## gas-phase oxidative insertion of Ir(Me-amd)(CO)2 into HI to form IrH(Me-amd)I(CO)2, Me-amd: N,N'-dimethylacetamidinate
transition-state theory with Eckart tunneling on r²SCAN-D4//ωB97X-D3(BJ) results
remark: the same calculation in ωB97M-V missed its lab check on rates; overstated, as the saddle lies below the reactants; may be far slower at low pressure
log10 rate constant (cm3 molecule-1 s-1, 100 °C, high-P limit): -11.1
log10 rate constant (cm3 molecule-1 s-1, 200 °C, high-P limit): -11.7
log10 rate constant (cm3 molecule-1 s-1, 300 °C, high-P limit): -12.1
log10 rate constant (cm3 molecule-1 s-1, 400 °C, high-P limit): -12.3

## gas-phase [Ni(tmeda)Cl2] + F ⟶ [Ni(CH3N(CH2)CH2CH2N(CH3)CH3)Cl2] + HF, tmeda: tetramethylethylenediamine
transition-state theory with Eckart tunneling on PBE0-D3(BJ)//ωB97X-D3(BJ) results
remark: not checked against measurements; in ωB97M-V at 300 °C it's limited by collisions, so only an upper bound; spin-contaminated; part of the path wasn't followed, so the barrier may be higher; overstated, as the saddle lies below the reactants
log10 rate constant (cm3 molecule-1 s-1, 100 °C, high-P limit): -9.3
log10 rate constant (cm3 molecule-1 s-1, 200 °C, high-P limit): -9.2
log10 rate constant (cm3 molecule-1 s-1, 300 °C, high-P limit): -9.2
log10 rate constant (cm3 molecule-1 s-1, 400 °C, high-P limit): -9.2

## the gas-phase addition Mo((CH3)3CN)2(N(CH3)2)2 + BH3 → MoH(BH2NC(CH3)3)((CH3)3CN)(N(CH3)2)2
transition-state theory with Eckart tunneling on ωB97M-V//ωB97X-D3(BJ) results
remark: not checked against measurements; in ωB97M-V at 300 °C it's limited by collisions, so only an upper bound; overstated, as the saddle lies below the reactants; may be far slower at low pressure; the pair may be trapped as a complex
log10 rate constant (cm3 molecule-1 s-1, 100 °C, high-P limit): -9.2
log10 rate constant (cm3 molecule-1 s-1, 200 °C, high-P limit): -9.2
log10 rate constant (cm3 molecule-1 s-1, 300 °C, high-P limit): -9.2
log10 rate constant (cm3 molecule-1 s-1, 400 °C, high-P limit): -9.4

## WOF4 + SiH(CH3)3 → WH(O)F3 + SiF(CH3)3 (gas-phase ligand exchange)
transition-state theory with Eckart tunneling on PW6B95-D3(BJ)//ωB97X-D3(BJ) results
remark: not checked against measurements
log10 rate constant (cm3 molecule-1 s-1, 100 °C, high-P limit): -22.4
log10 rate constant (cm3 molecule-1 s-1, 200 °C, high-P limit): -20.8
log10 rate constant (cm3 molecule-1 s-1, 300 °C, high-P limit): -19.7
log10 rate constant (cm3 molecule-1 s-1, 400 °C, high-P limit): -19.0

## gas-phase proton-transfer reaction WBr4F + HF → WBr3F2 + HBr
transition-state theory with Eckart tunneling on PW6B95-D3(BJ)//ωB97X-D3(BJ) results
remark: the same calculation in ωB97M-V missed its lab check on rates; strong spin-orbit coupling is left out
log10 rate constant (cm3 molecule-1 s-1, 100 °C, high-P limit): -15.2
log10 rate constant (cm3 molecule-1 s-1, 200 °C, high-P limit): -14.7
log10 rate constant (cm3 molecule-1 s-1, 300 °C, high-P limit): -14.4
log10 rate constant (cm3 molecule-1 s-1, 400 °C, high-P limit): -14.2

## the gas-phase ligand exchange Pt(CH3)F5 + Al(CH3)3 → Pt(CH3)2F4 + Al(CH3)2F
transition-state theory with Eckart tunneling on r²SCAN-D4//ωB97X-D3(BJ) results
remark: not checked against measurements; in ωB97M-V at 300 °C it's limited by collisions, so only an upper bound; a species has a lower, rearranged form; a lower saddle may exist; needs a change of spin, so may be far slower; overstated, as the saddle lies below the reactants; the pair may be trapped as a complex; a path in another spin may be far faster; strong spin-orbit coupling is left out; a species is a high-lying triplet, not what would really form
log10 of the high-pressure-limit rate constant (cm³ molecule⁻¹ s⁻¹) for the triplet pathway at 100 °C: -9.5
log10 of the high-pressure-limit rate constant (cm³ molecule⁻¹ s⁻¹) for the triplet pathway at 200 °C: -9.5
log10 of the high-pressure-limit rate constant (cm³ molecule⁻¹ s⁻¹) for the triplet pathway at 300 °C: -9.4
log10 of the high-pressure-limit rate constant (cm³ molecule⁻¹ s⁻¹) for the triplet pathway at 400 °C: -9.4

## gas-phase protolysis Mo(CH2CHCH2)Cp(CO)2 + (CH3)3CNH2 → Mo((CH3)3CNH)Cp(CO)2 + CH3CHCH2
transition-state theory with Eckart tunneling on r²SCAN-D4//ωB97X-D3(BJ) results
remark: the same calculation in ωB97M-V missed its lab check on rates
log10 rate constant (cm3 molecule-1 s-1, 100 °C, high-P limit): -29.3
log10 rate constant (cm3 molecule-1 s-1, 200 °C, high-P limit): -26.4
log10 rate constant (cm3 molecule-1 s-1, 300 °C, high-P limit): -24.5
log10 rate constant (cm3 molecule-1 s-1, 400 °C, high-P limit): -23.2

## the gas-phase ligand exchange Mo(CH3)2F4 + Al(CH3)3 → Mo(CH3)3F3 + Al(CH3)2F
transition-state theory with Eckart tunneling on PBE0-D3(BJ)//ωB97X-D3(BJ) results
remark: not checked against measurements; a lower saddle may exist; overstated, as the saddle lies below the reactants; the pair may be trapped as a complex
log10 rate constant (cm3 molecule-1 s-1, 100 °C, high-P limit): -13.1
log10 rate constant (cm3 molecule-1 s-1, 200 °C, high-P limit): -13.7
log10 rate constant (cm3 molecule-1 s-1, 300 °C, high-P limit): -14.1
log10 rate constant (cm3 molecule-1 s-1, 400 °C, high-P limit): -14.3

## WOF4 + SiCl4 → WOClF3 + SiCl3F (gas-phase ligand exchange)
transition-state theory with Eckart tunneling on PW6B95-D3(BJ)//ωB97X-D3(BJ) results
remark: not checked against measurements; part of the path wasn't followed, so the barrier may be higher
log10 rate constant (cm3 molecule-1 s-1, 100 °C, high-P limit): -24.6
log10 rate constant (cm3 molecule-1 s-1, 200 °C, high-P limit): -22.5
log10 rate constant (cm3 molecule-1 s-1, 300 °C, high-P limit): -21.2
log10 rate constant (cm3 molecule-1 s-1, 400 °C, high-P limit): -20.2

## gas-phase insertion SiH(N(CH3)2)3 + SiCl2 → CH3N(CH3)Si(N(CH3)2)(SiHCl2)N(CH3)CH3
transition-state theory with Eckart tunneling on PBE0-D3(BJ)//ωB97X-D3(BJ) results
remark: the same calculation in ωB97M-V missed its lab check on rates; may be far slower at low pressure
log10 rate constant (cm3 molecule-1 s-1, 100 °C, high-P limit): -16.9
log10 rate constant (cm3 molecule-1 s-1, 200 °C, high-P limit): -16.6
log10 rate constant (cm3 molecule-1 s-1, 300 °C, high-P limit): -16.3
log10 rate constant (cm3 molecule-1 s-1, 400 °C, high-P limit): -16.1

## gas-phase ligand exchange Sc(MeCp)3 + AlCl3 → Sc(MeCp)2Cl + Al(MeCp)Cl2
transition-state theory with Eckart tunneling on PBE0-D3(BJ)//ωB97X-D3(BJ) results
remark: not checked against measurements; in ωB97M-V at 300 °C it's limited by collisions, so only an upper bound; overstated, as the saddle lies below the reactants
log10 rate constant (cm3 molecule-1 s-1, 100 °C, high-P limit): -9.6
log10 rate constant (cm3 molecule-1 s-1, 200 °C, high-P limit): -9.6
log10 rate constant (cm3 molecule-1 s-1, 300 °C, high-P limit): -9.5
log10 rate constant (cm3 molecule-1 s-1, 400 °C, high-P limit): -9.6

## gas-phase proton-transfer reaction Ta(CH3)2(OH)Cl2 + H2O → Ta(CH3)(OH)2Cl2 + CH4
transition-state theory with Eckart tunneling on r²SCAN-D4//ωB97X-D3(BJ) results
remark: the same calculation in ωB97M-V missed its lab check on rates
log10 rate constant (cm3 molecule-1 s-1, 100 °C, high-P limit): -16.5
log10 rate constant (cm3 molecule-1 s-1, 200 °C, high-P limit): -16.0
log10 rate constant (cm3 molecule-1 s-1, 300 °C, high-P limit): -15.6
log10 rate constant (cm3 molecule-1 s-1, 400 °C, high-P limit): -15.3

## gas-phase proton-transfer reaction Si(OCH3)4 + PH3 → CH3OSi(OCH3)(PH2)OCH3 + CH3OH
transition-state theory with Eckart tunneling on ωB97M-V//ωB97X-D3(BJ) results
remark: this method missed its lab check on rates
log10 rate constant (cm3 molecule-1 s-1, 100 °C, high-P limit): -43.7
log10 rate constant (cm3 molecule-1 s-1, 200 °C, high-P limit): -37.3
log10 rate constant (cm3 molecule-1 s-1, 300 °C, high-P limit): -33.1
log10 rate constant (cm3 molecule-1 s-1, 400 °C, high-P limit): -30.0

## gas-phase proton-transfer reaction WO2Cl2 + H2O2 → WO2(OOH)Cl + HCl
transition-state theory with Eckart tunneling on ωB97M-V//ωB97X-D3(BJ) results
remark: this method missed its lab check on rates
log10 rate constant (cm3 molecule-1 s-1, 100 °C, high-P limit): -20.3
log10 rate constant (cm3 molecule-1 s-1, 200 °C, high-P limit): -19.1
log10 rate constant (cm3 molecule-1 s-1, 300 °C, high-P limit): -18.3
log10 rate constant (cm3 molecule-1 s-1, 400 °C, high-P limit): -17.7

## gas-phase proton-transfer reaction TaCl5 + HBr → TaBrCl4 + HCl
transition-state theory with Eckart tunneling on PBE0-D3(BJ)//ωB97X-D3(BJ) results
remark: the same calculation in ωB97M-V missed its lab check on rates
log10 rate constant (cm3 molecule-1 s-1, 100 °C, high-P limit): -14.5
log10 rate constant (cm3 molecule-1 s-1, 200 °C, high-P limit): -14.2
log10 rate constant (cm3 molecule-1 s-1, 300 °C, high-P limit): -14.0
log10 rate constant (cm3 molecule-1 s-1, 400 °C, high-P limit): -13.8

## gas-phase protolytic ligand exchange between SnCl4 and (CH3)3CNH2 forming Sn((CH3)3CNH)Cl3 and HCl
transition-state theory with Eckart tunneling on PW6B95-D3(BJ)//ωB97X-D3(BJ) results
remark: the same calculation in ωB97M-V missed its lab check on rates
log10 rate constant (cm3 molecule-1 s-1, 100 °C, high-P limit): -20.6
log10 rate constant (cm3 molecule-1 s-1, 200 °C, high-P limit): -19.4
log10 rate constant (cm3 molecule-1 s-1, 300 °C, high-P limit): -18.7
log10 rate constant (cm3 molecule-1 s-1, 400 °C, high-P limit): -18.1